{"compound": "rhombohedral AlGaN2", "space_group": "R-3m", "system": "under 6 GPa", "method": "DFT-r2SCAN", "relative volume variation [%]": -2.173}